| crystal | space group | case | theory | remark | result |
|---|---|---|---|---|---|
| MoOBr2 on a tetragonal MoSi2(110) surface terminated by both Mo and Si atoms | - | - | RPBE//rev-vdW-DF2 | the same calculation in rev-vdW-DF2 missed its lab check | adsorption energy (negative values indicate binding) -2.97 eV; formation energy relative to Mo(s), HBr(g), H2O(g) and H2(g) -2.56 eV |
| diamond-cubic germanium | #227 | H interstitial, at the energy minimum of the migration path | DFT-PBEsol | the same calculation in r2SCAN missed its lab check | relaxation volume ΔV_rel of the -1 charge state, Fermi energy at the valence band edge 3.6 Å3; relaxation volume of the defect with charge -1, electron chemical potential at the CBM -3.4 Å3 |